Simulation summary

We ran r2SCAN on an O atom (bonded to 1 In and 2 Ga; 3.41 Å from the defect) at an O vacancy (charge +2; the missing O was bonded to 1 In, 1 Ga and 2 Zn; nearest metals Zn at 2.0 Å, Ga at 2.1 Å, Zn at 2.1 Å, In at 2.9 Å and Zn at 3.1 Å) in InGaZnO4 (amorphous, low density, 4.75 g/cm³) (remark: not checked against measurements; a learned potential made the glass; without the cell's charged background, about 0.2 eV higher per unit of positive charge; with the core hole its sign may differ) and found that its ΔEB(O 1s, initial state) with respect to the pristine-film O average is 0.24 eV and its O 1s binding energy shift in the initial-state approximation, relative to the same atom without the defect is -0.14 eV.